Simulation summary

r2SCAN+rVV10 on rev-vdW-DF2 geometries gives an ordered monolayer of the phosphonic acid C11H25O3P (R-PO(OH)2 → RPO3H* + ½ H2, R = undecyl) on clean Ni(111) single-crystal surface (Γ = 3.21 molecules nm⁻², 1/cell) (remark: not checked against measurements; uncertain by about 0.2 μB) a change in the ferromagnetic slab's spin magnetic moment on monolayer formation of 0.2 μB per molecule. rev-vdW-DF2 predicts that an ordered monolayer of the thiol C11H22S (R-SH → RS* + ½ H2, R = undec-10-enyl) on clean Co(0001) single-crystal surface (Γ = 3.81 molecules nm⁻², 1/cell) (remark: not checked against measurements; uncertain by about 0.2 μB) has a change in the ferromagnetic slab's spin magnetic moment on monolayer formation of -0.6 μB per molecule.